[HSE06 on r2SCAN geometries] 4H-SiC (space group P6₃mc) in which Cd replaces 6.25% of the C atoms (3.0×10²¹ cm⁻³), r2SCAN cell dimensions of the dopant-free crystal, periodic neutral dopants, h site 4-fold coordinated by Si, local point group 3m, spin-orbit effects excluded (remark: not checked against measurements; the structure may be peculiar to so small a cell; another form is close in energy, and other methods may prefer it): calculated mean energy of the third-lowest impurity band in the gap (above the valence band edge) = 3.33 eV, calculated bottom of the third-lowest impurity band in the gap (above the valence band edge) = 3.01 eV, calculated top of the third-lowest impurity band in the gap (above the valence band edge) = 3.81 eV, filling of the third-lowest impurity band in the gap = 0.0 %, share on Cd of the third-lowest impurity band in the gap = 29 %, share on Cd's neighbors of the third-lowest impurity band in the gap = 28 %